Simulation summary

| Crystal | Case | Functional | Al–As distance to the leaving group [Å] | Magnitude of the imaginary wavenumber [cm⁻¹] |
|---|---|---|---|---|
| third transition state (TS3) in the mechanism by which H₃PO₄ breaks the Al–As bond of Al(OH)₂(H₂O)-AsH₂ (a cluster representing AlAs) in water | 3 further explicit waters, etchant at 1 mol/L, a path on which the metal first binds the new group; at this point: H transfer | B3LYP-D4/C-PCM | 2.498 | 1166 |